Computed values

We ran HSE06 on C_O + H near the interface of amorphous Al2O3 on amorphous InGaZnO4 (1.2 Å from interface 1 on the amorphous InGaZnO4 side) (remark: one site in one model) and found that its total spin magnetic moment (q = +3) is 0.00 μB.